DFT results

[PBEsol] wurtzite MgO, (11-20) face, 16.5 Å slab: electron affinity = 2.54 eV; vs expt.: MgO (Fm-3m): electron affinity 0.85 eV
[PBEsol] TaN in P63/mmc, (10-10) face, 7.7 Å slab: mean distance to the nearest neighbour = 2.138 Å, distance between the film's outermost nuclei = 6.370 Å, shortest distance between two atoms = 2.113 Å
[PBEsol] cinnabar-type CdTe, (10-10) face, 13.1 Å slab: surface energy = 0.47 J/m2
[PBE+U] rutile TiO2 in P42/mnm, P substituting for O, 1 in 16: theoretical gap between filled and empty levels = 0.691 eV